- TiN(111) covered by 2/3 ML O + 1/3 ML OH, both on the N sites that continue the bulk lattice, surface O atom (bonded to 3 Ti; 0.1 Å below the adsorbate-free surface's top heavy atom) beside reacted 1,3-dimethylimidazol-2-ylidene (turned into C5H9N2 (with H from the slab, with no bond to the surface)), 1.08 nm⁻² coverage: r²SCAN+rVV10 (remark: an idealized termination; other products may be lower) bond length O-Ti 1.98 Å
- (001)-oriented anatase TiO<sub>2</sub> after surface hydroxylation (4.7 × 10¹⁴ terminal OH groups/cm²), surface O atom (bonded to Ti, and to Ti of the adsorbate; level with the adsorbate-free surface's top heavy atom) beside the adsorbed product of the step O-Ti(NMe2)3* + H2O → O-Ti(NMe2)2(OH)* + HNMe2 (earlier: Ti(NMe2)4 binds at O-H and loses NMe2 as HNMe2), 0.78 nm⁻² coverage: r²SCAN+rVV10 (remark: the real surface's full reconstruction is left out; the product may have lower forms) bond length O-Ti 1.74 Å, bond length O-Ti (to the adsorbate) 1.89 Å